MgIrGe (space group P4/nmm, no. 129) by SCAN+rVV10 -> calculated band gap 0.00 eV